Compound & Space group & System & Method & Remark & Result \\
\hline
BiHfSbO6 & P-31c & (10-10) surface, ending in Sb (out of HfSb) over half a plane of O, half a plane of O, Hf (out of HfSb) and Bi2O4 & r2SCAN & - & E$_{surf}$ 1.27 J m⁻² \\
Al2 O7 Si2 & C2/c & silicon-on-aluminum antisite defect & r2SCAN with HSE06 band edges & - & transition level ε(1+/0) measured from the VBM 6.25 eV; transition level ε(1+/0) measured down from the CBM 0.94 eV; transition level ε(0/1−) measured from the VBM 6.38 eV; transition level ε(0/1−) measured down from the CBM 0.81 eV; transition level ε(1−/2−) measured from the VBM 6.42 eV; transition level ε(1−/2−) measured down from the CBM 0.77 eV \\
Cd1 Mg3 Te4 & P$\bar{4}$m2 & (114) face, outermost layer Cd1 Mg3 Te4, subsurface Cd1 Mg3 Te4 & r2SCAN+rVV10 & - & E$_{surf}$ 0.45 J m⁻² \\
gallium(III) arsenide & - & silicon dopant on a gallium site, in the growth that favours it most & r2SCAN with HSE06 band edges & further charges may be stable & formation energy ΔE$_{f}$ with the Fermi level at the center of the bandgap 0.40 eV \\
monoclinic gallium(III) oxide & - & lithium–lithium complex (Li$_{Ga}$–Li$_{i}$) & HSE06 & the host may rearrange around Li_Ga–Li_i(+2) & M$_{tot}$ (q = +2) 1 μB \\
4H-silicon carbide & - & palladium at an interstitial site, in the growth that favours it most & r2SCAN with HSE06 band edges & further charges may be stable & formation energy ΔE$_{f}$ with the Fermi level at the center of the bandgap 8.65 eV \\
Cu2MgSiSe4 & Pmn21 & F on Se's site, site 4b at 0.23 0.84 0.87 & r2SCAN with HSE06 band edges & - & transition level ε(1+/1−) measured from the VBM 1.23 eV; transition level ε(1+/1−) measured down from the CBM 0.88 eV \\
Cu2ZnSiSe4 & Pmn21 & Si on Zn's site, in the growth that favours it most & r2SCAN with HSE06 band edges & further charges may be stable & defect formation energy at the valence band maximum (q = +2) 0.77 eV; defect formation energy at the valence band maximum (q = +1) 1.30 eV; defect formation energy at the valence band maximum (q = 0) 2.02 eV \\
O4 Pt1 V1 & I4$_{1}$md & (110) face, outermost layer 2 O, subsurface PtV & r2SCAN & - & shift of the outer O atoms toward the vacuum, relative to the slab midplane 0.06 angstrom \\
N6 Nb5 & P6$_{3}$/mcm & neutral niobium vacancy, site 4d at 1/3 2/3 0, Nb-rich & r2SCAN & - & defect formation energy (no ionic relaxation) 3.65 eV; change in total magnetization 0.0 μB \\
zinc telluride & - & migration of the Cu$_{Zn}$–V$_{Zn}$ pair, charge state -2, unpaired electrons: 1 & HSE06 & At the lowest form or the saddle a carrier is only weakly bound, and spreads over much of the supercell & barrier to long-range migration in three dimensions 1.26 eV; highest transition-state energy among solute hops 0.88 eV \\
quadruple perovskite calcium copper ruthenate & - & neutral ruthenium vacancy, Ru-rich & r2SCAN & - & defect formation energy 2.32 eV \\
F1 Mg1 Sb1 Sr1 & P4/nmm & fluorine-on-antimony antisite defect, in the growth that favours it most & r2SCAN with HSE06 band edges & - & formation energy ΔE$_{f}$ with the Fermi level at the center of the bandgap 1.68 eV \\
4H-tin(IV) sulfide & - & tin-on-sulfur antisite defect, site 2a at 0 0 0.12 & r2SCAN+rVV10 with HSE06 band edges & further charges may be stable & zero-phonon line (ZPL) for hole capture at q = +2 1.43 eV; lattice reorganization energy λ (h⁺ capture, initial q = +2) 0.48 eV; mean phonon energy of the q → q + 1 hole-capture transition with q = +2 24 meV; lower limit of the Huang-Rhys parameter for hole capture at q = +2 19.8; classical barrier height E$_{b}$ for nonradiative h⁺ capture at q = +2 0.46 eV; luminescence peak if a centre of charge +2 captures a hole radiatively 0.95 eV \\
Bi2 S1 Se2 & R3m & selenium self-interstitial, in the growth that favours it most & r2SCAN+rVV10 with HSE06 band edges & further charges may be stable & defect formation energy at the valence band maximum (q = -2) 3.33 eV \\
gadolinium pyrosilicate & P2$_{1}$/c & - & r2SCAN & - & magnetization M 0.00 Bohr magnetons per atom \\